Calculated properties

r²SCAN+rVV10 predicts that the etch step (*O)2SiF2 + CH3F(g) → (*O)SiF3 + *OCH3 (CH3F breaking the Si-O back bond; once the site has reacted with 1 HF) on amorphous SiO2 surface with 4.1 fluorine atoms per square nanometer (Si site with initial bond lengths Si-F 1.56, 1.57 Å and Si-O 1.60, 1.60 Å, breaking the 1.60 Å bond, 1.45 nm² cell) (remark: one patch of a glass that a learned potential made; one site of one small amorphous model; the surface is metastable, as it has a lower form) has a Si-F distance at the transition state (a bond that the reaction forms) of 1.71 Å, a O-C distance at the transition state (a bond that the reaction forms) of 2.17 Å, a fluorine–carbon separation in the transition state for the bond that breaks of 2.16 angstrom, a silicon–oxygen separation in the transition state for the bond that breaks of 1.72 angstrom and a lower-bound value of the transition structure's imaginary frequency of 435 cm⁻¹.